First-principles data

| formula | system | theory | shortest Al–Ru bond length [Å] | length of the longest aluminum–ruthenium bond [Å] | shortest Al–Al bond [Å] | longest Al–Al bond [Å] | substrate–adsorbate bond distance d(Al–O) [Å] |
|---|---|---|---|---|---|---|---|
| clean RuAl(110) slab | surface Al atom (bonded to 6 Ru and 2 Al, and to O of the adsorbate; 0.1 Å above the adsorbate-free surface's top heavy atom) beside intact adsorbed hexafluoroacetylacetone (enol), areal coverage of 1.00 per square nanometer | r²SCAN+rVV10 | 2.56 | 2.68 | 2.93 | 2.97 | 1.92 |